Compound	Symmetry	System	Functional	Remark	Result
alpha-Al2O3	R-3c	C on Al's site next to a vacancy of Al, charge +1, spin 3/2, about C1 symmetry, nucleus: O with 4 Al at 1.87 to 2.01 Å, 10.32 Å from the atom with the most spin	PBEsol on HSE06 geometries	a state with opposed spins is lower; the ground state is unsure	¹⁷O A_iso -5.92 MHz; anisotropic ¹⁷O hyperfine coupling constant b (A∥ = a + 2b) -7.83 MHz; oxygen-17 quadrupole coupling constant (QCC) 2.97 MHz; atomic spin population (Voronoi partitioning) 0.144 electrons
an adlayer of atomic P on Rh(100)	-	1.16 nm² cell	r2SCAN+rVV10//rev-vdW-DF2	a forced packing, past saturation	average formation energy per adsorbed species at 14.6 per square nanometre, relative to PH3 and H2 in the gas phase -1.41 eV; average formation energy per adsorbed species at 16.3 per square nanometre, relative to PH3 and H2 in the gas phase -1.17 eV
one adsorbed Ag atom on an Hf(0001) substrate	-	-	GGA-PBEsol	the same calculation in r2SCAN+rVV10 missed its lab check on barriers	lowest hopping diffusion barrier 0.110 eV
Ru(0001) covered by a quarter monolayer of hcp-hollow O in a (2×2) structure	-	band of the C-C stretch of CH bonded to two C and Ru (mixed with the bend of CH bonded to two C and Ru; the highest in wavenumber of 4 such; 2 modes per cell) at the reacting site after the step RuCp2 → Ru(C5H5)* + C5H5*, simulation cell of 1.0 nm²	r2SCAN+rVV10	such values missed their lab check in r2SCAN+rVV10; the product may have lower forms	intensity-weighted harmonic frequency ΣI_iω_i/ΣI_i 1371 cm⁻¹; vibrational wavenumber in the harmonic approximation with hydrogen exchanged for deuterium 1344 cm⁻¹
the gas-phase reaction Rh(Me-amd)(C2H4)2 + H2 → RhH(C2H4)2 + HMe-amd	-	Me-amd: N,N'-dimethylacetamidinato	transition-state theory on CCSD(T)//PBE0-D3(BJ)	not checked against measurements; the saddle lies below the separated products; oxidative addition wasn't searched	log10(k_obs/s⁻¹) under pseudo-first-order conditions, 100 Pa co-reactant, 400 °C -2.6
amorphous indium-zinc oxide (1:2 In:Zn)	-	Zn atom (with a share of the trapped electrons; neighbours O at 2.01, 2.03 and 2.06 Å; nearest metal Zn at 2.40 Å; 1.91 Å from the defect) at an O vacancy holding one H (charge -1; as H on metal; the missing O was bonded to 1 In and 3 Zn; nearest metals Zn at 1.9 Å, Zn at 2.1 Å, In at 2.3 Å, Zn at 2.4 Å and Zn at 2.8 Å)	LAK ΔSCF on r2SCAN geometries	not checked against measurements; a learned potential made the glass; it may ionize in a larger cell; metals trap two of the electrons, and in HSE06 such forms are almost never as stable as charge +1; without the cell's charged background, about 0.2 eV higher per unit of positive charge	Zn 2p BE shift vs. mean Zn BE of the defect-free film -0.46 eV
aminated monoclinic HfO2(001), with 3.8 bridging NH2 and 3.8 bridging OH per nm²	-	F atom (bonded to N of the surface) of reacted F2 (split into F (on N) and F (on Hf)), coverage 0.95 per nm²	r2SCAN ΔSCF on r2SCAN+rVV10 geometries	not checked against measurements; the surface is metastable, as it has a lower form; other products may be lower; less sure, as electrons probably drifted into a level that the hole pulls down	F 1s core-level shift with respect to F bound to another F in gaseous F2 -5.32 eV; final-state contribution ΔE_final to the F 1s BE shift from F bonded to a neighboring F in gaseous F2 -3.09 eV
Ca/Hf co-doped zinc-blende Al0.75Sc0.25N (8.33% Ca and 8.33% Hf, as fractions of cation sites)	-	relaxed lattice parameters and positions (zero stress), one Al28Sc12Hf4Ca4N48 SQS, no configurational averaging	r2SCAN+rVV10	the same calculation in HSE06 missed its lab check	calculated bandgap energy (counting any defect levels) 2.36 eV
beta-Ga2O3	-	aluminum substituting for gallium neighboring an oxygen vacancy (Al_Ga–V_O), O site: 3-fold Ga coordination, mean distance 1.91 Å, Ga site: 6-fold O coordination, mean distance 2.00 Å, net moment 1 μB (q = +1) and 0 μB (q = 0), metastable geometry for q = 0	DD-r2SCAN	one charge is never the lowest (negative U); the pair isn't bound at some charges; such values missed their lab check	lattice relaxation energy in charge state +1, starting from the relaxed structure of charge state 0 2.05 eV; lattice relaxation energy in charge state 0, starting from the relaxed structure of charge state +1 1.37 eV
the reaction SiI* + H* → HI* + Si* on Mo/Si-terminated tetragonal MoSi2(110)	-	-	RPBE//rev-vdW-DF2	no saddle was found on the path	activation energy along the proposed path, from separately adsorbed reactants 1.07 eV
aqueous Zr(OH)3-OZr(OH)3 + OH⁻ reaction (Zr–O cleavage, ZrO2 cluster model)	-	1 M etchant, no further explicit water, hydrolysis	B3LYP-D4/C-PCM	this method missed its lab check; the metal has fewer neighbors than in many solids, so may react far more easily than its film; the metal may hold too few waters; with so few waters the barrier may be far off; ωB97M-V's barriers on metals are below measured ones; forms with a further bridge, which can be much lower, were left out	Gibbs free energy increase at 25 °C between the two points that define the ωB97M-V barrier 75.5 kJ/mol
In-site W near the a-HfO2/a-In3GaZn2O8 interface	-	z = 0.7 Å into a-In3GaZn2O8 (z = 0 at interface 2), bonding neighbors: 6 O	r²SCAN	one site in one model; one charge is only metastable; includes a wider rearrangement of the stack; not converged with the cell's size	thermodynamic transition level ε(+3/+2) relative to the valence band maximum of amorphous In3GaZn2O8 2.94 eV; thermodynamic transition level ε(+3/+1) relative to the valence band maximum of amorphous In3GaZn2O8 2.18 eV